Calculated properties

[WC] LaRuZn in P-6m2: electronic density of states near the Fermi level (within about 0.2 eV) = 0.621 states/eV per atom
[DFT-HSE06] Al4N3As in Pmm2: electronic density of states near the Fermi level (within about 0.2 eV) = 0.086 states/eV per atom
[DFT-HSE06] MgRh2In in Fm-3m: electronic density of states near the Fermi level (within about 0.2 eV) = 0.263 states/eV per atom
[DFT (LDA)] CoNiW2As4 in P-3m1, at the lattice parameters of CoNiW2P4: electronic density of states near the Fermi level (within about 0.2 eV) = 0.286 states/eV per atom
[DFT-HSE06] Mg3Ru2Ag in P4/mmm: electronic density of states near the Fermi level (within about 0.2 eV) = 0.246 states/eV per atom, spin polarization around the Fermi energy = -1.52 %, largest local magnetic moment (spin contribution) = 1.029 μ_B
[DFT-HSE06] Nb6Cr in C2/m, uniaxial [100] strain of +1%: electronic density of states near the Fermi level (within about 0.2 eV) = 0.913 states/eV per atom, total energy per atom referenced to zero strain = 0.576 meV atom⁻¹, uniaxial normal stress (compression negative) = 1.326 GPa
[DFT-HSE06] ZrSn6 in Fm-3m, at the lattice parameters of ZrIn6 (remark: doubtful: the k-mesh, or the interpolation on it, may be too coarse): electronic density of states near the Fermi level (within about 0.2 eV) = 0.358 states/eV per atom
[SOGGA] Ba2CoAuN in P4/mmm: electronic density of states near the Fermi level (within about 0.2 eV) = 0.447 states/eV per atom, G_VRH = 32.56 GPa, aggregate Young's modulus Y (VRH) = 84.74 GPa, C11 = 120.1 GPa, C12 = 31.38 GPa, C13 = 27.45 GPa
[WC] Ru2Pt in I4/mmm: electronic density of states near the Fermi level (within about 0.2 eV) = 0.891 states/eV per atom, average band velocity magnitude at EF = 5.351 10⁵ m/s
[DFT (LDA)] FeGe3Se2Te2 in Cm (remark: not the ground state): electronic density of states near the Fermi level (within about 0.2 eV) = 0.883 states/eV per atom, spin polarization around the Fermi energy = -66.50 %, largest local magnetic moment (spin contribution) = 2.775 μ_B
[DFT-PBEsol] Ti2RuSi2 in Immm, -0.8% biaxial strain parallel to (001): electronic density of states near the Fermi level (within about 0.2 eV) = 0.628 states/eV per atom, total energy per atom referenced to zero strain = 2.661 meV atom⁻¹, average in-plane normal stress (+ tensile, − compressive) = -3.826 GPa
[r2SCAN+SOC] BaAgCuAs2 in I-4m2: electronic density of states near the Fermi level (within about 0.2 eV) = 0.330 states/eV per atom
[DFT (LDA)] AgIn2Sb in Cm: electronic density of states near the Fermi level (within about 0.2 eV) = 0.450 states/eV per atom
[DFT (LDA)] WMnAl in I4mm: electronic density of states near the Fermi level (within about 0.2 eV) = 0.408 states/eV per atom, average band velocity magnitude at EF = 3.491 10⁵ m/s
[MS-B86bl] Ti3BC3 in P4/mmm, at the lattice parameters of Sc3BC3: electronic density of states near the Fermi level (within about 0.2 eV) = 0.320 states/eV per atom
[DFT-r2SCAN] MnFe2Ge3 in Cmmm: electronic density of states near the Fermi level (within about 0.2 eV) = 0.529 states/eV per atom, spin polarization around the Fermi energy = 27.64 %, largest local magnetic moment (spin contribution) = 2.740 μ_B
[DFT-HSE06] GaAsSiO in P4/nmm, at the lattice parameters of CrAsSiO (remark: doubtful): electronic density of states near the Fermi level (within about 0.2 eV) = 0.274 states/eV per atom
[DFT-r2SCAN] SrLaO4 in Cm, (100) biaxial strain, ε∥ = +2.25%, ε⊥ = 0 (remark: doubtful: the average over energy may be far from the value at the Fermi level itself, and can even change the other way): electronic density of states near the Fermi level (within about 0.2 eV) = 1.147 states/eV per atom
[DFT (LDA)] ordered Hf2In0.5Ga0.5 in C2/m, at the lattice parameters of Ti4InGa: electronic density of states near the Fermi level (within about 0.2 eV) = 0.554 states/eV per atom
[DFT-HSE06] ordered MoGe0.25Sn0.75 in P-6m2: electronic density of states near the Fermi level (within about 0.2 eV) = 0.452 states/eV per atom
[WC] Sr2AuGe in Amm2: electronic density of states near the Fermi level (within about 0.2 eV) = 0.639 states/eV per atom, average band velocity magnitude at EF = 3.367 10⁵ m/s
[optB86b-vdW] RuIr3 in Pmmm: electronic density of states near the Fermi level (within about 0.2 eV) = 0.905 states/eV per atom, average band velocity magnitude at EF = 5.770 10⁵ m/s
[DFT-PBEsol] Zr2PdAl3 in R-3m, uniaxial [1-100] strain of -1.5%: electronic density of states near the Fermi level (within about 0.2 eV) = 0.998 states/eV per atom, total energy per atom referenced to zero strain = 2.508 meV atom⁻¹, uniaxial normal stress (compression negative) = -3.185 GPa
[DFT (LDA)] AlSn3Cu2 in Fmm2, uniaxial [010] strain of -3.6%: electronic density of states near the Fermi level (within about 0.2 eV) = 0.346 states/eV per atom, total energy per atom referenced to zero strain = 7.182 meV atom⁻¹, uniaxial normal stress (compression negative) = -3.390 GPa
[vdW-DF3-opt1] Ba2AuSb in P4/mmm, on the lattice of Sr2AuSb: electronic density of states near the Fermi level (within about 0.2 eV) = 0.338 states/eV per atom, average band velocity magnitude at EF = 5.060 10⁵ m/s
[DFT-r2SCAN] Mg6ZrSn in Amm2 (remark: doubtful): electronic density of states near the Fermi level (within about 0.2 eV) = 0.565 states/eV per atom
[SCAN] RuPdNi2Si2 in P4mm: electronic density of states near the Fermi level (within about 0.2 eV) = 0.469 states/eV per atom
[WC] Hf3CuZn2 in P4/mmm: electronic density of states near the Fermi level (within about 0.2 eV) = 0.901 states/eV per atom
[r2SCAN+D3(BJ)+SOC] V6WPt in I4/mmm: electronic density of states near the Fermi level (within about 0.2 eV) = 0.616 states/eV per atom
[DFT (LDA)] Li3Ag in Cmmm: electronic density of states near the Fermi level (within about 0.2 eV) = 0.376 states/eV per atom, average band velocity magnitude at EF = 7.260 10⁵ m/s
[DFT-HSE06] TaTiN in P-3m1: electronic density of states near the Fermi level (within about 0.2 eV) = 0.262 states/eV per atom
[r2SCAN+SOC] MgPtPdSn in F-43m: electronic density of states near the Fermi level (within about 0.2 eV) = 0.343 states/eV per atom, average band velocity magnitude at EF = 9.634 10⁵ m/s